formula  system  method  remark  0/-1 trap level above the valence band edge of amorphous Si3N4 [eV]
N dangling bond (back-bonded to two Si) near the SiO2/Si3N4 interface  depth in a-Si3N4 = 3.7 Å, relative to interface 2  HISS  one site in one model; the same calculation in HSE06 missed its lab check  1.63